DFT results

Within HSE06 ΔSCF on r2SCAN+rVV10 geometries, a C atom (in C5H15N2O3Sn; bonded to 3 H and O) of the adsorbed product of the step O-SnMe(NMe2)2* + O3 → O-Sn(NMe2)2(OOOMe)* (earlier: SnMe(NMe2)3 binds at O-H and loses NMe2 as HNMe2) on silanol-terminated SiO$_2$ (α-cristobalite, (101) face) with 4.9 single ≡Si–OH sites per nm² (θ = 0.61 nm⁻²) (remark: its lab check passed, but had no case like this; the product may have lower forms) is found to have a BE(C 1s) relative to E$_{vac}$ of the surface prior to adsorption (single-line experimental calibration) of 292.02 eV.
Within PBEsol ΔSCF on r2SCAN+rVV10 geometries, a C atom (bonded to H and 2 C; one of 3 alike) of intact adsorbed HfCp(NMe2)3 on HfO$_2$(001) (monoclinic, hydroxylated, bridging OH at 7.6 nm⁻²) (θ = 0.95 nm⁻²) (remark: its lab check passed, but had no case like this; partly dissociated, with a bond stretched by over 18%; at best metastable, as a reacted form is lower) is found to have a BE(C 1s) relative to E$_{vac}$ of the surface prior to adsorption (single-line experimental calibration) of 288.49 eV.